HfSiO$_4$ in I4$_1$/amd, No. 141, copper on the hafnium site (CuHf), charge +1, spin 2, about C1 symmetry, nucleus: O with 1 Si at 1.64 Å, 1 Cu at 1.93 Å and 1 Hf at 2.16 Å, 1.93 Å from the atom with the most spin | HSE (remark: a lower, rearranged state exists) | l = 1 component of the spin population in the atom's PAW sphere 0.274 electrons
CN-covered Ir(100), supercell area of 1.19 nm² | RPBE//rev-vdW-DF2 | average formation energy ΔE$_{form}$ per adsorbed species at 10.1 adsorbates/nm², with gaseous CH$_4$, NH$_3$ and H$_2$ as references 3.08 eV | average formation energy ΔE$_{form}$ per adsorbed species at 11.8 adsorbates/nm², with gaseous CH$_4$, NH$_3$ and H$_2$ as references 3.40 eV | average formation energy ΔE$_{form}$ per adsorbed species at 13.4 adsorbates/nm², with gaseous CH$_4$, NH$_3$ and H$_2$ as references 3.62 eV
SiO$_2$(101) (α-cristobalite, 4.9 single silanols/nm²), reaction O-AlMe2* + MeNH2 → O-AlMe(NHMe)* + CH4 (co-reactant's ligand exchange; following O-H* + AlMe3 → O-AlMe2* + CH4; the grafted Al is bonded to one O and one OH of the surface), cell area 1.63 nm² | r2SCAN+rVV10 (remark: includes a rearrangement of the surface) | ZPE(adsorbed pre-reaction complex) − ZPE(separated reactants) 0.04 eV
Ru-Al compound Ru$_2$Al$_3$ in I4/mmm, No. 139, bromine interstitial defect ($\mathrm{Br_{i}}$), most stable interstitial site, Br with 2 Al + 4 Ru neighbours, Al host atoms relaxed away from ideal sites, relative to gas-phase Br$_2$ | RPBE on rescaled r2SCAN geometries (remark: not checked against measurements; the small cell strains the interstitial, raising its energy) | energy of solution ΔE$_{sol}$ (ZPE not included) 6.19 eV | solution energy including r2SCAN zero-point energy 6.23 eV
amorphous Ga-Zn oxide (Ga:Zn = 2:1), Ga atom (neighbours O at 1.87, 1.88 and 1.93 Å; nearest metal Zn at 2.83 Å; 1.86 Å from the defect) with the most spin in its sphere at an O vacancy (charge +1; the missing O was bonded to 2 Ga and 1 Zn; nearest metals Ga at 1.9 Å, Zn at 2.2 Å, Ga at 2.7 Å, Ga at 3.1 Å and Ga at 3.3 Å) | HSE06 on r2SCAN geometries (remark: not checked against measurements; a learned potential made the glass; this method's Ga and In couplings were 30 to 70% too small in two measured radicals; the isotropic part lacks core polarization; this form is never the stable one in HSE06) | Ga-69 isotropic HFCC 3000 MHz | principal ⁶⁹Ga hyperfine coupling constant of smallest magnitude 2927 MHz | principal value of A(⁶⁹Ga) with the second-largest magnitude 2929 MHz | largest-magnitude ⁶⁹Ga A-tensor principal component 3144 MHz
hydroxylated m-ZrO$_2$($\bar{1}$11) with 2.3 terminal OH, 2.3 bridging OH and 2.3 H$_2$O per nm², reaction O-H* + TiCl4 → O-TiCl3* + HCl (first ligand exchange), cell area 1.33 nm² | HSE06-D3(BJ)//r2SCAN+rVV10 | calculated gap between the highest occupied and lowest unoccupied levels of the unreacted thin slab (surface states included) 5.58 eV | pre-reaction HOMO level of the slab relative to E$_{vac}$ -7.37 eV | lowest unoccupied eigenvalue of the slab prior to the step (E$_{vac}$ = 0) -1.79 eV
monoclinic HfO$_2$ in P2$_1$/c, No. 14, zirconium–vacancy complex (ZrHf–VO), charge -1, spin 1/2, on the O site with 4 Hf at a mean 2.20 Å, about C1 symmetry, nucleus: Hf with 6 O at 2.08 to 2.21 Å, 3.27 Å from the atom with the most spin | DD-PBE0 on HSE06 geometries (remark: hardly checked against measurements for such a metal; the orbital term is left out, and may be large; the isotropic part lacks core polarization) | ¹⁷⁷Hf Fermi contact hyperfine interaction -18.1 MHz | dipolar ¹⁷⁷Hf hyperfine coupling constant T (A∥ = a$_{iso}$ + 2T) 5.56 MHz
ZrN (zirconium nitride) in Fm$\bar{3}$m, No. 225, oxygen interstitial defect ($\mathrm{O_{i}}$), O absorbed from O$_2$ gas into its preferred site, coordinated to 4 Zr and 4 N | r2SCAN+rVV10 on rescaled r2SCAN geometries (remark: not checked against measurements) | energy of solution ΔE$_{sol}$ (ZPE not included) -0.90 eV | solution energy including r2SCAN zero-point energy -0.83 eV
the reaction SiH3SiH* → SiH3* + SiH* on Si-terminated HfSi(210) (axes b < c < a) | rev-vdW-DF2 (remark: this method missed its lab check; an adsorbate has partly split) | forward activation barrier from the adsorbed reactant 0.60 eV
a free-standing (110) film of 6 cation layers cut from rutile (P42/mnm) SnO2, 2×1 cell, bare, doped with 2 In for Sn and 1 O vacancy per 43 Å² cell, dopants in the middle layers | LDA on r2SCAN+rVV10 geometries (remark: not checked against measurements) | solution energy (taking up bixbyite In2O3 and giving off rutile SnO2) 1.128 eV per In | absolute difference in vacuum-level step between the doped and undoped films 0.01 eV
CrSi$_2$ (chromium silicide) in P6$_2$22, No. 180, C40 phase, under uniaxial tensile stress along [2$\bar{1}$$\bar{1}$0] | GGA-PBEsol | true stress at 1% tensile strain 3.86 GPa | true stress at 2.5% tensile strain 9.10 GPa | true stress at 5% tensile strain 16.5 GPa | true stress at 7.5% tensile strain 22.4 GPa | true stress at 10% tensile strain 26.9 GPa | true stress at 12.5% tensile strain 30.2 GPa
the reaction CHCCHCHO* → CHCHCCH* + O* on Pt(111) | r2SCAN+rVV10//rev-vdW-DF2 (remark: the same calculation in rev-vdW-DF2 missed its lab check) | forward activation barrier from the adsorbed reactant 1.75 eV
CuInP2S6-type monolayer of CuBiP2Se6 in its polar form, taken dipole up, perpendicular applied field D/ε0, positive when pointing up, clamped-ion | LDA (remark: not checked against measurements) | electronic polarizability per area α$_⊥$/ε_0 (from the slope of the potential step versus applied field) 5.64 angstrom
one HCl molecule on free-standing monolayer h-BN with a triangular 16-atom hole (ten B and six N) whose 12 rim atoms are replaced by O, the relaxed defect's two sides differ, and one is called the upper | RPBE-D3(0) on r2SCAN+rVV10 geometries (remark: r2SCAN+rVV10 missed its lab check on the few such cases measured; partly strain, at r2SCAN+rVV10's lattice constant) | energy barrier for transmission through the membrane from the physisorbed state on the upper side 0.097 eV
corundum (Al$_2$O$_3$), molybdenum on the aluminum site (MoAl), spin magnetic moments of 3 and 2 μB in charge states 0 and -1, respectively | HISS | configuration coordinate displacement ΔQ for the 0/-1 transition 1.21 amu^½ Å | largest atom displacement on changing charge state, 0/-1 0.09 angstrom
Ge(001)-(2×1)-Cl surface, reaction GeCl2(g) + Cl* → GeCl3* (insertion in a surface bond) at a surface Sn atom next to Ge, 2.56 nm² supercell | r2SCAN+rVV10 (remark: not checked against measurements) | activation barrier relative to the adsorbed state 0.31 eV | transition-state energy relative to the separated reactants -0.16 eV | barrier for the reverse reaction 0.66 eV | ΔE‡_overall, largest rise from any state to a subsequent one 0.31 eV
missing arsenic atom near the interface of In$_{0.5}$Ga$_{0.5}$P coherently grown on GaAs(001), 4.9 Å into the GaAs from interface 1, at a site bonded to 4 Ga, Fermi level at the VBM of GaAs, against grey As | HSE (remark: one site in one model; the defect moves or rebonds away from this site; not converged with the cell's size; not checked against measurements) | formation energy, charge state -2 5.56 eV | formation energy, charge state -3 6.28 eV
HfZrO4 in Pc, Sc on Hf's site next to Y on Hf's site, polar orthorhombic phase, Hf and Zr in alternate (001) planes, charge -1, spin 1/2, about C1 symmetry, nucleus: Hf with 7 O at 2.08 to 2.23 Å, 3.58 Å from the atom with the most spin | HSE (remark: this charge is never the stable one; the isotropic part lacks core polarization) | ¹⁷⁷Hf HFC principal value A$_{ii}$ (lowest in magnitude) -12.3 MHz | intermediate-magnitude principal value of the ¹⁷⁷Hf hyperfine tensor -12.7 MHz | ¹⁷⁷Hf A-tensor eigenvalue of largest magnitude -13.4 MHz
non-crystalline In–Ga–Zn oxide with [In]:[Ga]:[Zn] = 3:2:1, In atom (bonded to 4 O; 3.92 Å from the defect) at an O vacancy (charge +2; the missing O was bonded to 1 In, 2 Ga and 1 Zn; nearest metals Zn at 2.4 Å, Ga at 2.5 Å, In at 2.8 Å, Ga at 2.9 Å and Ga at 3.5 Å) | HSE06 on r2SCAN geometries (remark: such values missed their lab check, which had only other elements; a learned potential made the glass; the sign means little, as η is near 1) | C_Q (e²qQ/h) of ¹¹⁵In 290 MHz
an extra Ag atom in hydrogenated amorphous silicon carbonitride (SiCN:H) with 39% H, mean over cells' lowest sites | r2SCAN+rVV10 on r2SCAN geometries (remark: not checked against measurements; the glass is a bond-switching model) | charge-state transition level (-/+) referenced to the VBM 1.85 eV
non-crystalline In–Ga–Zn oxide with [In]:[Ga]:[Zn] = 10:1:1, In atom (bonded to 6 O; to 5 O without the defect; 3.64 Å from the defect) at an O vacancy with one H 2.7 Å away (charge -1; as H on metal; the missing O was bonded to 3 In; the metals nearest to the vacant site are Ga at 1.6 Å, In at 2.1 Å, In at 2.1 Å, In at 2.2 Å and In at 3.9 Å) | r²SCAN (remark: such values missed their lab check, which had only other elements; a learned potential made the glass; it may ionize in a larger cell; metals trap two of the electrons, and in HSE06 such forms are almost never as stable as charge +1) | C_Q (e²qQ/h) of ¹¹⁵In -154 MHz | EFG asymmetry parameter η 0.85
gaseous PtI, name: platinum monoiodide | r2SCAN-D4//ωB97X-D3(BJ) (remark: not checked against measurements; includes a large, rough spin-orbit shift; this method's vertical and adiabatic electronic energies are in an impossible order, so at least one is poor) | adiabatic electron affinity 2.34 eV
Cl-doped ML MoS$_2$, 1.4 nm⁻² of Cl on S sites, recoil ejection of Cl from the surface, one trajectory with 3.066 eV imparted along the outward normal to the topmost atom, Cl, held to the surface by 3 Cl-Mo bonds, 1.40 nm² surface cell at 0 K | r2SCAN molecular dynamics (remark: the fragment may still share charge with the slab where its flight was stopped) | maximum force opposing ejection of the Cl atom 1.41 eV/Å | height of the Cl atom above its initial position when the force peaks 0.48 angstrom | outgoing angle θ$_{out}$ measured from the normal as the Cl gets clear of the surface 10 deg | lateral translational energy of Cl upon detachment from the surface 0.02 eV | kinetic energy E$_k$ of the slab as the chlorine atom comes free of the surface 0.24 eV | max atomic displacement (slab atoms, at the time of Cl escape) 0.22 angstrom
initially bare GaN(10$\bar{1}$0) surface at HBr coverage of 2.0 nm⁻², reaction HBr(g) → HBr(surface, split or whole), 0.99 nm² supercell | rev-vdW-DF2//r2SCAN+rVV10 (remark: not checked against measurements) | average ΔE of reaction over the coverage range from zero to the present coverage -3.19 eV | average ΔE of reaction over the coverage range from 1.0 per nm² to the present coverage -3.37 eV
amorphous In-Zn oxide (In:Zn = 2:1), O atom (bonded to 1 In and 3 Zn; 3.79 Å from the defect) at two interstitial H from a split H2 (charge 0; as one H on metal and a hydroxyl; the metals nearest to either H are Zn at 1.8 Å, In at 2.0 Å, Zn at 2.5 Å, In at 2.6 Å and In at 2.6 Å) | HSE06 on r2SCAN geometries (remark: such values missed their lab check; a learned potential made the glass) | ¹⁷O quadrupolar coupling constant C_Q -2.50 MHz
bond scission of adsorbed SiH$_2$F$_2$ that gives SiHF$_2$* and H* on rhodium (211) | rev-vdW-DF2 (remark: this method missed its lab check; it probably has a faster way to split; no saddle, as the path falls straight to the products; a reactant or product has no intact minimum; further bonds break past the saddle) | highest energy on the proposed pathway, relative to the vapour-phase reactant -1.89 eV
clean Mo(110) surface, band of the C-C stretch of CH bonded to two C, Mo and Pt (mixed with the bend of CH bonded to two C and three Mo; the higher in wavenumber of 2 such; one mode per cell) at the reacting site after the step Pt(MeCp)Me3 → Pt(MeCp)Me2* + Me*, 1.1 nm² surface cell | rev-vdW-DF2 (remark: such values missed their lab check in r2SCAN+rVV10; other bonds also changed, which the equation doesn't show; the product may have lower forms) | harmonic frequency 841 cm⁻¹
surface reaction MoO$_2$Br$_2$_ad → MoO$_2$Br_ad + Br_ad on Si-terminated MoSi$_2$(112) (tetragonal phase) in the presence of 8.1 coadsorbed Cl per nm², supercell area of 1.24 nm² | harmonic transition-state theory on optB88-vdW//rev-vdW-DF2 (remark: the same calculation in rev-vdW-DF2 missed its lab check on clean surfaces' barriers; the layer has a lower arrangement that the search missed; the barrier may be far too high, as the path may not begin at the reactant's lowest pose; the saddle has no imaginary mode on a rigid slab; the surface itself rearranges; the layer rearranges into a higher form than its reference, and a lower one may exist; may include a further rebuilding of the surface; may be too fast, as any rise to the separated fragments isn't counted) | log10 γ (reaction probability per gas-phase collision with the surface, no blocking by the layer, 300 °C) -12.1
β-Si$_3$N$_4$, phosphorus–vacancy complex (PSi–VN), N sublattice position coordinated by 3 Si atoms, mean separation 1.74 Å, total spin magnetization 0 μB (charge state +2), 1 μB (charge state +1) | HSE (remark: one charge is never the lowest (negative U); such energies were too low in their lab check) | vertical PL energy, conduction band electron captured by the defect at q = +2 2.77 eV | vertical optical transition energy for electron ionization at q = +1 5.69 eV | vertical emission energy for radiative hole capture at charge state +1 0.08 eV | vertical optical ionization energy, hole to the valence band, initial charge state +2 3.00 eV
amorphous InGaZnO$_4$ with 6.9 OH/nm², band of the O-H stretch of hydrogen-bonded OH bonded to Ga and In (one mode per cell) at the reacting site before the step O-H* + O-SiMe2(NMe2)* → (O)2SiMe2* + HNMe2 (earlier: SiMe2(NMe2)2 binds at O-H and loses NMe2 as HNMe2), 1.2 nm² surface cell | GGA-PBEsol (remark: not checked against measurements; one small patch, and a learned potential made the glass; rough, from few k-points) | per-cell infrared absorption intensity summed over x and y in the surface plane 1900 km/mol
Ge-I, substitutional ruthenium (RuGe), optimal growth conditions for doping, Ru at -0.82 eV and Ge at 0 eV on a chemical-potential scale where the pure elements are 0 | r2SCAN with HSE06 band edges (remark: an unsure finite-size correction; the defect may not keep this charge in a larger cell; not checked against measurements) | energy of formation for net charge -3 with the electron chemical potential at the VBM 5.08 eV
clean W(110) surface, surface W atom (bonded to 10 W, and to O and C of the adsorbate; 0.1 Å above the adsorbate-free surface's top heavy atom; one of 5 alike) beside the adsorbed product of the step W(CO)5* → W(CO)4* + CO* (earlier: W(CO)6 dissociates at its bond to CO), adsorbed at an areal density of 0.88/nm² | r2SCAN+rVV10 (remark: the product may have lower forms) | minimum W–W bond length 2.63 angstrom | maximum bond distance r$_{max}$(W–W) 3.30 angstrom | W–O(ads) bond length 2.09 angstrom | W–C(ads) bond length 2.28 angstrom